Simulation summary

Task: estimate the r²SCAN+rVV10 result for MgZn2CoF8 (P-1) (remark: doubtful: it includes the strain energy of another functional's geometry).
Answer: ΔE_mix vs. C2/m Mg3CoF8 and C2/m Zn3CoF8 1.608 meV per atom

Q: What does r²SCAN+rVV10 give for Mg2ZnCoF8 (P-1) (remark: doubtful: it includes the strain energy of another functional's geometry)?
A: The ΔE_mix vs. C2/m Mg3CoF8 and C2/m Zn3CoF8 is 0.336 meV per atom.